CaSn4Te5 in I4/m, temperature: 600, bands: hse06, carriers: electrons, doping: 19 | phonons at Γ and the response to a field (r²SCAN+rVV10) | effective polar optical phonon energy ħω_po 15 meV
ThAl$_4$C$_4$ in I4/m, No. 87, temperature: 900, bands: hse06, carriers: electrons, doping: 19 | phonons at Γ and the response to a field (r²SCAN) | effective polar optical phonon energy ħω_po 35 meV